Task: estimate the r2SCAN+rVV10 result for Lu-doped wurtzite AlN with Lu on 4.17% of cation sites (zero stress, one Al46Lu2N48 special quasirandom structure (SQS), single-domain) (remark: not checked against measurements).
Answer: piezoelectric constant e33 1.58 C/m², piezoelectric constant e31 -0.62 C/m², piezoelectric constant e15 -0.32 C/m² and piezoelectric constant e31,f of a clamped film -1.11 C/m²